Q: What does HSE06 give for Sn on Hf's site next to Sn on Hf's site in monoclinic HfO2 (P21/c) (charge +1, spin 1/2, about C1 symmetry, nucleus: Sn with 6 O at 2.03 to 2.20 Å, part of the defect, 3.88 Å from the atom with the most spin)?
A: The Voronoi atomic spin population ρ is -0.001 electrons and the PAW-sphere p spin population of the atom is -0.001 electrons.

Q: What does DD-PBE0 on HSE06 geometries give for Ni at an interstitial site adjacent to substitutional Zn (Niᵢ–Zn_{Si}) in c-Si (charge 0, spin 1, about C3v symmetry, nucleus: Si with 4 Si at 2.34 to 2.36 Å, 4.92 Å from the atom with the most spin, mean of 3 alike) (remark: the ground state is unsure)?
A: The Voronoi atomic spin population ρ is 0.025 electrons.

Task: estimate the r2SCAN on HSE06 geometries result for a Rh atom occupying a Si lattice site (RhSi) in 3C-SiC (3C polytype, charge -1, spin 1, about Cs symmetry, nucleus: C with 4 Si at 1.88 to 1.90 Å, 4.76 Å from the atom with the most spin, mean of 4 alike, the higher in isotropic coupling's size of 2 such) (remark: the ground state is unsure).
Answer: Voronoi atomic spin population ρ 0.009 electrons

Q: What does PBEsol on HSE06 geometries give for a Mg atom occupying a Si lattice site adjacent to a Hf atom occupying a Si lattice site (MgSi–HfSi) in alpha-quartz SiO₂ (P3₂21) (charge -1, spin 1/2, about C1 symmetry, nucleus: Hf with 5 O at 1.92 to 2.39 Å, part of the defect, 2.01 Å from the atom with the most spin) (remark: HSE06, which gave the structure, may spread the hole too far)?
A: The Voronoi atomic spin population ρ is -0.001 electrons.

Q: What does PBEsol on HSE06 geometries give for Ta at an interstitial site (Taᵢ) in α-Al₂O₃ (R3̄c) (charge +2, spin 1/2, about Ci symmetry, nucleus: Al with 6 O at 1.80 to 2.01 Å, 2.9 Å from the atom with the most spin, mean of 2 alike) (remark: this charge is never the stable one)?
A: The Voronoi atomic spin population ρ is 0.008 electrons.

Q: What does PBEsol on HSE06 geometries give for Cu on Sn's site in rutile SnO2 (P42/mnm) (charge 0, spin 3/2, about C2v symmetry, nucleus: Cu with 6 O at 1.92 to 2.08 Å, part of the defect and with the most spin) (remark: the ground state is unsure)?
A: The Voronoi atomic spin population ρ is 0.935 electrons.

Q: What does DD-PBE0 on HSE06 geometries give for H at an interstitial site adjacent to a B atom occupying an In lattice site (Hᵢ–B_{In}) in zinc-blende InP (charge 0, spin 1/2, about C3v symmetry, nucleus: In with 4 P at 2.55 to 2.56 Å, 6.29 Å from the atom with the most spin, mean of 3 alike) (remark: this charge is never the stable one)?
A: The Voronoi atomic spin population ρ is 0.006 electrons.

Task: estimate the r2SCAN on HSE06 geometries result for the O self-interstitial adjacent to a Nb atom occupying a Zr lattice site (Oᵢ–Nb_{Zr}) in monoclinic ZrO₂ (P2₁/c) (charge 0, spin 1/2, about C1 symmetry, nucleus: Nb with 7 O at 1.92 to 2.39 Å, part of the defect, 3.72 Å from the atom with the most spin) (remark: this charge is never the stable one).
Answer: Voronoi atomic spin population ρ -0.001 electrons